Ni₃CoFe₂ (P-3m1) was studied in hybrid DFT (HSE06) (remark: doubtful: it includes the strain energy of another functional's geometry), where its E_f equals 0.03 eV atom⁻¹.
Within DFT (r2SCAN), GaAlIn₄As₂Sb₄ (C222) is found to have an E_f of 0.01 eV atom⁻¹.
CaCoNiGe2 (I-4m2) was studied in hybrid DFT (HSE06) (remark: doubtful: it includes the strain energy of another functional's geometry), where its E_f equals -0.47 eV atom⁻¹.
K₃NaAg₂SbBi (Pm) was studied in SevenNet-l3i5 (machine-learned potential), where its E_f equals -0.37 eV atom⁻¹.
Within r²SCAN-L, ZrGeSeTe₃ (Cmc2₁) (remark: doubtful: it includes the strain energy of another functional's geometry) is found to have an E_f of -0.67 eV atom⁻¹.
Within MS0, Sn₂Se₃ (P-3m1) (remark: doubtful: it includes the strain energy of another functional's geometry) is found to have an E_f of -0.33 eV atom⁻¹.
Within DFT (r2SCAN), MnAl (I41/amd) (remark: doubtful: it includes the strain energy of another functional's geometry) is found to have an E_f of -0.29 eV atom⁻¹. As measured, MnAl (phase not stated) has a formation enthalpy of -43.4 kJ/mol, or -0.225 eV/atom.
SnGe8C (Cm) was studied in r²SCAN+SOC (remark: doubtful: it includes the strain energy of another functional's geometry), where its E_f equals 0.25 eV atom⁻¹.
Ti₁₀B₃C₃Si₄ (P2/m) was studied in rMS-RPBEl (remark: doubtful: it includes the strain energy of another functional's geometry), where its E_f equals -0.67 eV atom⁻¹.
ScSeS (P2₁) was studied in WC (remark: doubtful: it includes the strain energy of another functional's geometry), where its E_f equals -1.59 eV atom⁻¹.
Within rev-vdW-DF2, Bi₃SbAs₄Se₄ (Cm) is found to have an E_f of -0.12 eV atom⁻¹.
Within DFT (r2SCAN), Co₃Si₂Ge₂ (Cm) is found to have an E_f of -0.09 eV atom⁻¹.